Simulation summary

Crystal; Case; Method; CQ(⁶⁹Ga) [MHz]; ∫(ρ↑ − ρ↓) dV over the atom's Voronoi cell [electrons]
wurtzite GaN; pair made of gallium-site tin and gallium-site manganese, charge 0, spin 5/2, about C1 symmetry, nucleus: Ga with 4 N at 1.90 to 1.96 Å, 3.14 Å from the atom with the most spin; r²SCAN on HSE06 geometries; -11.3; 0.012